Simulation summary

We ran PBE0-D3(BJ)/SMD//B3LYP-D4 on the H₂SO₄-assisted Si(OH)₃-NH₂ + H2O reaction (aqueous Si–N cleavage, silicon nitride cluster model) (extra explicit H2O: 3, etchant: 1 mol/L, preassociated, mechanism: associative) (remark: this method missed its lab check; the change with temperature is unreliable; ωB97M-V's Si-N barriers are far below those from measured etch rates) and found that its log10 of the Eyring rate per bond in s⁻¹ (80 °C, 1 mol/L of preassociated etchant) is 8.3 and its log10 of the Eyring rate per bond in s⁻¹ (160 °C, 1 mol/L of preassociated etchant) is 9.3.